DFT results

[DFT-r2SCAN] VWAsP in Pmn21, (010) surface, 5.7 Å film: DOS within ~0.2 eV of E_F = 0.731 states/eV per atom